We ran PBE on Hf2CaSrO6 [P4/mmm, No. 123] and found that its volume per atom is 14.0 A^3/atom. When Ni3CoHf2Si4 [C222, No. 21] is calculated with SevenNet-l3i5 (machine-learned potential), the B0 is 199 GPa. We ran Stillinger-Weber (force field) on wurtzite cadmium monosulfide [P63mc, No. 186] (+3% biaxial strain in the (0001) plane, other dimensions held) and found that its wavenumber of the lowest-lying optical phonon at the Brillouin zone centre (negative if imaginary) is 93.86 cm^-1. We ran WC on cubic PbTiO3 [Pm-3m] (started as Pmmm) and found that its computed minimum vertical band gap is 1.631 eV. When ZrVN2 [P-6m2] is calculated with PET-OMat-S (machine-learned potential), the volume per atom is 10.3 A^3/atom. When Al3Ga2InN6 [P3m1, No. 156] is calculated with mBJ, the computed bandgap is 2.14 eV. When AlPt2Co [P3m1, No. 156] (at 10 GPa) is calculated with r²SCAN, the magnetic moment is 0.44 μB per atom. We ran PET-OMAD-S (machine-learned potential) on Pb4SSe2Te [P3m1, No. 156] and found that its ΔEf is -0.33 eV atom⁻¹. We ran PBE on Al3PAs2 [Imm2] and found that its computed bandgap is 1.43 eV. When a free-standing 2D crystal of gallium monosulfide is calculated with PBE+D3, the EA is 3.84 eV. We ran r²SCAN on ScGdTe2 [R-3m, No. 166] (+0.8% uniaxial strain along [1-100]) and found that its average vF is 4.628 10⁵ m/s and its maximum spin magnetic moment on a single atom is 6.840 Bohr magnetons. When Al2SbAs [P-4m2, No. 115] (at 4 GPa) is calculated with PBE, the volume per atom is 25.2 A^3/atom.